Computed values

Ga3Ni3Ge2(11-20) slab (R3m, no. 160), ISPIN = 1 / r2SCAN meta-GGA / specific surface energy: 1.2 J/m^2
CdHgAgTe3(1 1 1) slab (C2/m, no. 12) / r²SCAN+rVV10 / specific surface energy: 0.3 J/m^2